Simulation summary

Task: estimate the HSE06 result for an extra hydrogen atom in an interstitial position near the boundary between HfO₂/SiO₂ and the (001) face of Si₀.₇₅Ge₀.₂₅ strained to match silicon (0.1 Å into the Si0.75Ge0.25 from interface 1, the upper (001) face of Si0.75Ge0.25 against SiO2, bonded to 1 Ge + 1 Si at charge +1, bonded to 1 Si at charge -1) (remark: one site in one model; this method missed its lab check; includes rebonding).
Answer: defect transition level above the valence band of Si₀.₇₅Ge₀.₂₅ for charge +1 → 0, without lattice relaxation after the transition 0.88 eV, Franck-Condon relaxation energy in charge state 0 after the vertical transition from +1 0.37 eV, defect transition level above the valence band of Si₀.₇₅Ge₀.₂₅ for charge 0 → +1, without lattice relaxation after the transition 0.15 eV, Franck-Condon relaxation energy in charge state +1 after the vertical transition from 0 0.35 eV and ΔQ between the relaxed geometries of charge states +1 and 0 6.3 amu^½ Å